Crystal; Symmetry; Case; Theory; Remark; Result
cubic Li2MgSn; F-43m; -; DFT (LDA); -; density of states N(E) averaged over approximately EF ± 0.2 eV 0.079 states/eV per atom
orthorhombic AuZn3; Pmm2; -; HSEsol; -; "density of states N(E) averaged over approximately EF ± 0.2 eV 0.189 states/eV per atom; Fermi-surface average of vF 14.20 10⁵ m/s"
AmOBr; -; two-dimensional crystal, under an in-plane biaxial strain of +0.75%; DFT-r2SCAN; doubtful; "density of states N(E) averaged over approximately EF ± 0.2 eV 0.478 states/eV per atom; near-EF spin polarization 100 %"
orthorhombic Cu2GeSTe2; Imm2; +1.5% shear deformation between [100] and [010]; r2SCAN+SOC; -; density of states N(E) averaged over approximately EF ± 0.2 eV 0.234 states/eV per atom